{"formula": "A-type La₂O₃", "case": "lanthanum-site silicon neighboring the oxygen self-interstitial (Si_La–Oᵢ), charge 0, spin 1/2, about C1 symmetry, nucleus: O with 1 Si at 1.65 Å and 3 La at 2.59 to 3.15 Å, part of the defect, 2.2 Å from the atom with the most spin", "xc": "PBEsol on HSE06 geometries", "remark": "this charge is never the stable one", "isotropic ¹⁷O hyperfine coupling a [MHz]": -45.8, "axial ¹⁷O hyperfine coupling b (A∥ = a + 2b) [MHz]": -62.9, "quadrupole coupling eQVzz/h of ¹⁷O [MHz]": -5.43, "net spin on the atom (in its Voronoi cell) [electrons]": 0.398}
{"formula": "zircon-type HfSiO₄", "case": "silicon-site phosphorus neighboring the oxygen vacancy (PSi–VO), charge 0, spin 1/2, about Cs symmetry, nucleus: O with 1 P at 1.61 Å and 2 Hf at 2.25 to 2.31 Å, 2.25 Å from the atom with the most spin", "xc": "HSE06", "remark": "this charge is never the stable one", "isotropic ¹⁷O hyperfine coupling a [MHz]": 7.85, "axial ¹⁷O hyperfine coupling b (A∥ = a + 2b) [MHz]": 0.50, "quadrupole coupling eQVzz/h of ¹⁷O [MHz]": -5.05, "field-gradient asymmetry η": 0.38, "net spin on the atom (in its Voronoi cell) [electrons]": 0.004, "net s spin on the atom (in its PAW sphere) [electrons]": -0.001}
{"formula": "monoclinic Ga₂O₃", "case": "gallium-site silver (AgGa), charge -1, spin 1/2, on the Ga site with 6 O at a mean 2.00 Å, about C1 symmetry, nucleus: O with 3 Ga at 1.85 to 2.04 Å and 1 Ag at 2.25 Å, 2.25 Å from the atom with the most spin", "xc": "PBEsol on HSE06 geometries", "isotropic ¹⁷O hyperfine coupling a [MHz]": -32.9, "axial ¹⁷O hyperfine coupling b (A∥ = a + 2b) [MHz]": -14.2, "quadrupole coupling eQVzz/h of ¹⁷O [MHz]": -2.67, "net spin on the atom (in its Voronoi cell) [electrons]": 0.087}
{"formula": "α-quartz SiO2", "sg": "P3221", "case": "Hf on Si's site next to N on O's site, charge +1, spin 1, about C1 symmetry, nucleus: O with 2 Si at 1.60 to 1.62 Å, 2.62 Å from the atom with the most spin", "xc": "r2SCAN on HSE06 geometries", "remark": "in a test radical the isotropic part was over 25% off the all-electron value", "isotropic ¹⁷O hyperfine coupling a [MHz]": -10.8, "axial ¹⁷O hyperfine coupling b (A∥ = a + 2b) [MHz]": -2.93}
{"formula": "HfZrO4", "sg": "Pc", "case": "Al on Hf's site next to La on Hf's site, polar orthorhombic phase, Hf and Zr in alternate (001) planes, charge -1, spin 1/2, about C1 symmetry, nucleus: O with 2 Hf at 2.05 to 2.13 Å and 1 Zr at 2.17 Å, 4.86 Å from the atom with the most spin", "xc": "r2SCAN on HSE06 geometries", "remark": "this charge is never the stable one; in a test radical the isotropic part was over 25% off the all-electron value", "isotropic ¹⁷O hyperfine coupling a [MHz]": -5.44, "axial ¹⁷O hyperfine coupling b (A∥ = a + 2b) [MHz]": -4.56}
{"formula": "baddeleyite (ZrO₂)", "case": "zirconium-site hafnium neighboring zirconium-site niobium (HfZr–NbZr), charge -1, spin 1, about C1 symmetry, nucleus: O with 3 Zr at 2.13 to 2.24 Å and 1 Nb at 2.21 Å, 2.21 Å from the atom with the most spin", "xc": "r2SCAN on HSE06 geometries", "remark": "in a test radical the isotropic part was over 25% off the all-electron value", "isotropic ¹⁷O hyperfine coupling a [MHz]": -2.01, "axial ¹⁷O hyperfine coupling b (A∥ = a + 2b) [MHz]": -2.24}
{"formula": "Si2N2O", "sg": "Cmc21", "case": "B on Si's site next to B on Si's site, charge -1, spin 1/2, about C1 symmetry, nucleus: O with 1 B at 1.47 Å and 1 Si at 1.61 Å, 2.51 Å from the atom with the most spin", "xc": "r2SCAN on HSE06 geometries", "remark": "in a test radical the isotropic part was over 25% off the all-electron value", "isotropic ¹⁷O hyperfine coupling a [MHz]": -5.07, "axial ¹⁷O hyperfine coupling b (A∥ = a + 2b) [MHz]": -5.73}
{"formula": "monoclinic HfO2", "sg": "P21/c", "case": "interstitial Ag, charge +2, spin 1/2, about Ci symmetry, nucleus: O with 1 Ag at 2.07 Å and 3 Hf at 2.13 to 2.23 Å, 2.07 Å from the atom with the most spin, mean of 2 alike", "xc": "r2SCAN on HSE06 geometries", "remark": "in a test radical the isotropic part was over 25% off the all-electron value", "isotropic ¹⁷O hyperfine coupling a [MHz]": -38.2, "axial ¹⁷O hyperfine coupling b (A∥ = a + 2b) [MHz]": -26.4}